Calculated properties

crystal; case; theory; mixing energy relative to isostructural In3Se2S and Al3Se2S sheets [meV/atom]
AlIn2Se2S; sheet; DFT (PBE); -1.339